Calculated properties

With HSE06+D3(BJ), we obtain for S-site Sb (Sb_S) in SnSSe (space group P6_3mc) (1 out of 8) a ΔE_sub of 2.33 eV.